First-principles data

Crystal; Symmetry; Functional; Volume per atom [Å3/atom]
Cs3Ta(O2)4; I-42m; r2SCAN+rVV10; 18.4
Ga2SiTe; P-4m2; r²SCAN; 25.7